Ta2NbSi6 in C222
functional: DFT (r2SCAN)
ρλ along the worst axis: 20.6 ×10⁻¹⁶ Ω m²

RhIrPt14 in Amm2, orthorhombic
functional: DFT (r2SCAN)
Rh 4d orbital occupancy per atom: 8.1
DOS-weighted average of E − EF over occupied Rh 4d states: -2.84 eV
Ir 5d orbital occupancy per atom: 7.8
DOS-weighted average of E − EF over occupied Ir 5d states: -3.30 eV
Pt 5d orbital occupancy per atom: 8.9
DOS-weighted average of E − EF over occupied Pt 5d states: -3.50 eV

ZrPd9In2 in P4/mmm, tetragonal
functional: DFT (r2SCAN)
imaginary part of the interband dielectric function at 0.5 eV: 54
imaginary part of the interband dielectric function at 0.75 eV: 45
imaginary part of the interband dielectric function at 1 eV: 28
imaginary part of the interband dielectric function at 1.25 eV: 24
imaginary part of the interband dielectric function at 1.5 eV: 29
imaginary part of the interband dielectric function at 2 eV: 36

CuNpO2(TeO3)2 in P-1, triclinic
functional: r2SCAN+U+rVV10
heat of formation: -1.70 eV atom⁻¹

C7H14Cl2O3 in Pmn21
functional: r2SCAN+rVV10
electron effective mass along c: 2.4 m₀
electron effective mass along a: 7.3 m₀

La4NiTe in P2_1/m, monoclinic
functional: DFT (r2SCAN)
ρλ along the worst axis: 71.2 ×10⁻¹⁶ Ω m²

FeNi in Pmmn, orthorhombic
functional: DFT (r2SCAN)
unscreened free-carrier plasma energy ħω_p: 6.46 eV
lowest bare plasma energy over all polarisations: 5.73 eV
ħω of the lowest plasmon: 12.55 eV
LSPR quality factor −ε′/ε″ (λ = 633 nm): 0.22
solar absorptance αs (opaque): 34 %
light transmittance τv of a 10 nm layer: 19 %

Ba2Pd6SiAs in R-3m, rhombohedral
functional: DFT (r2SCAN)
ρλ along the worst axis: 32.0 ×10⁻¹⁶ Ω m²

C6H6CuN2O4 in C2/c
functional: r2SCAN+rVV10
single-crystal elastic constant C11: 65.8 GPa
single-crystal elastic constant C12: 38.6 GPa
single-crystal elastic constant C13: 13.4 GPa
single-crystal elastic constant C22: 52.7 GPa
single-crystal elastic constant C23: 24.6 GPa
single-crystal elastic constant C33: 47.6 GPa

FeRh3Ir6 in P21/m
functional: DFT (r2SCAN)
magnitude of the spin contribution to the iron magnetic moment in the presence of SOC: 3.08 μ_B

V3Mn in Cmcm
functional: DFT (r2SCAN)
ρλ along the worst axis: 7.48 ×10⁻¹⁶ Ω m²

La2Zn2In3 in Cmcm, orthorhombic
functional: DFT (r2SCAN)
single-crystal elastic constant C44: 32.8 GPa
single-crystal elastic constant C55: 51.4 GPa
single-crystal elastic constant C66: 43.2 GPa